delafossite-type CuTaN2 was studied in PBE, where its crystal density equals 8.99 g/cc, its E_hull (compound itself excluded from the hull) equals 164 meV per atom and its crystal binding energy relative to isolated atoms equals 6.08 eV per atom. orthorhombic GaTeF [Pnnm] was studied in r2SCAN+rVV10, where its crystal density equals 5.23 g/cc, its E_hull (compound itself excluded from the hull) equals 98 meV per atom and its crystal binding energy relative to isolated atoms equals 3.56 eV per atom.